When Sc6FeGa2 in P-62m is calculated with r2SCAN, the magnetisation is 0.053 T and the spin polarisation at Fermi level is 40 %.
We ran r2SCAN on SrCu2 in I41/amd and found that its states at the Fermi level per eV per atom of its element (Sr 4d) is 0.52 and its states at the Fermi level per eV per atom of its element (Cu 3d) is 0.067.
We ran r2SCAN on BiTiSe2 in P2/c and found that its states at the Fermi level is 0.50 per eV per atom.
When Cs2RbPuCl6 in P21/c is calculated with r2SCAN+rVV10 shifted to the HSE06 gap, the refractive index at long wavelengths is 1.57, the electronic permittivity is 2.48, the refractive index at 589 nm is 1.59, the birefringence at long wavelengths is 0.009, the birefringence at 589 nm is 0.010 and the Abbe number is 58.
We ran r2SCAN+rVV10 on SrY2Se3 in P-3m1 and found that its colour CIELAB (L*) is 66, its colour CIELAB (a*) is 16, its colour CIELAB (b*) is 53 and its colour CIELAB (C*) is 55.
We ran r2SCAN on KCu4AsS4 in P21 and found that its mean electron effective mass is 1.20 electron masses.
When Pt2RhIn in I-4m2 is calculated with r2SCAN, the width of hyperbolic range is 0.00 eV and the mean interband ε2 from 800 to 2500 nm is 37.
When Li4Y3PaTe8 in R-3m is calculated with r2SCAN+rVV10, the volume is 28.5 Å³ per atom.